Computed values

Si2B6As [Ccce]
functional: r2SCAN+rVV10
formation energy: -0.13 eV atom⁻¹